CCSD(T)//PBE0-D3(BJ) predicts that the gas-phase reaction Mo(NtBu)2(OH)2 → Mo(NtBu)2(OH) + OH (remark: not checked against measurements) has a bond dissociation enthalpy at 298 K of 423.2 kJ/mol.

LAK ΔSCF on r²SCAN geometries predicts that a Ga atom (with a share of the trapped electrons; neighbours O at 1.82, 1.90 and 1.91 Å; nearest metal Ga at 2.35 Å; 6.42 Å from the defect) at interstitial H (charge -1; as a hydroxyl; nearest metals Zn at 2.3 Å, Zn at 2.4 Å, Ga at 2.4 Å, Zn at 2.7 Å and Zn at 2.9 Å) in a-InGaZnO (In:Ga:Zn = 1:3:6) (remark: not checked against measurements; a learned potential made the glass; metals trap two of the electrons, and in HSE06 such forms are almost never as stable as charge +1; without the cell's charged background, about 0.2 eV higher per unit of positive charge) has a core-level Ga 2p binding-energy shift (relative to its element's mean in the defect-free film) of -0.38 eV.

scalar-relativistic r²SCAN gives the Cl–Pt pair (neutral atoms, isolated) (lowest electronic state found) an energy of the next electron configuration found above the lowest (1 Å apart) of 0.66 eV, an energy of the next electron configuration found above the lowest (1.8 Å apart) of 0.85 eV and an energy of the next electron configuration found above the lowest (2 Å apart) of 0.37 eV.

PBEsol ΔSCF on r²SCAN+rVV10 geometries predicts that a C atom (in C7H19HfN2O; bonded to 3 H and C; one of 2 alike) of the adsorbed product of the step O-Hf(NEtMe)3* + MeOH → O-Hf(NEtMe)2(OMe)* + HNEtMe (earlier: Hf(NEtMe)4 binds at O-H and loses NEtMe as HNEtMe) on silanol-terminated SiO<sub>2</sub> (α-cristobalite, (101) face) with 4.9 single ≡Si–OH sites per nm² (coverage 0.61 per nm²) (remark: its lab check passed, but had no case like this; the product may have lower forms) has a core-level C 1s binding energy (from the vacuum level of the adsorbate-free surface, calibrated to one measured line) of 289.64 eV.